rhombohedral GaBN2 (R3m) by PET-OMAD-S (machine-learned potential) -> ΔHf -0.59 eV/atom
Y8C2BiAs3 (Amm2) by PET-OMat-S (machine-learned potential) (remark: without LO-TO splitting) -> maximum zone-center phonon frequency (no LO-TO splitting) 544 cm^-1